Simulation summary

r2SCAN+rVV10 gives a film of trigonal CaCd$_2$Sb$_2$(01$\bar{1}$1) on rock-salt MgO(100), lattice match 2 a work of separation (WoS) of 0.207 J/m2, a smallest cross-interface atomic separation of 3.21 Å and a potential step due to the interface dipole of 0.271 eV.

r2SCAN+rVV10 gives monolayer BiOI/In(001) an unrelaxed separation energy per unit area of 0.315 J/m2, an interlayer distance of 3.51 Å, a work function Φ of the contact of 3.94 eV and a VL shift on addition of the two-dimensional layer of 0.381 eV.

r2SCAN predicts that Cd$_4$OS$_3$ (#215) has a magnetic moment per atom of 0.00 μB/atom.

r2SCAN predicts that amorphous HfO$_2$ covered by Ba$_3$Co (remark: a learned potential made the glass; this method failed a lab check: effective work function on HfO₂) has an effective workfunction Φ$_{eff}$ of 3.29 eV.

r2SCAN+rVV10 gives a film of tetragonal Sn(100) on tetragonal YSi$_2$(103) a work of separation (WoS) of 1.03 J/m2, a smallest cross-interface atomic separation of 2.70 Å and a contact potential difference Φ(Sn) − Φ(YSi$_2$) of -0.183 eV.

r2SCAN+rVV10 gives a film of monoclinic SrBi$_2$O$_4$(100) on zinc-blende ZnTe(110) a work of separation (WoS) of 0.322 J/m2, a smallest cross-interface atomic separation of 2.05 Å and a potential step due to the interface dipole of -2.05 eV.

r2SCAN+rVV10 predicts that a film of cubic NaCl(100) on orthorhombic BaTiO$_3$(100), lattice match 3 has a work of separation (WoS) of 0.410 J/m2, a smallest cross-interface atomic separation of 2.49 Å and a potential step due to the interface dipole of -0.293 eV.

r2SCAN+rVV10 gives a film of monoclinic Pd$_5$B$_2$(201) on rhombohedral TlSbTe$_2$(0001) (remark: this method failed a lab check: work of separation) a work of separation (WoS) of 1.38 J/m2.